DFT results

Compound & Symmetry & Case & Method & T$_C$^MFA (total-energy mapping) [K] \\
\hline
MnNbO$_4$ & I4$_1$md & transition: Curie & r²SCAN+rVV10 fit to orders, mean field & 160 \\
AgMnIO$_6$ & P312 & transition: Curie & r²SCAN+U fit to orders, mean field & 40 \\